Simulation summary

r2SCAN+rVV10 gives Ir$_{2}$CrGaO$_{8}$ (space group Immm) (remark: doubtful: it includes the strain energy of another functional's geometry) an energy of mixing from IrGaO4 and IrCrO4 in the Cmmm structure of -5.899 meV/atom.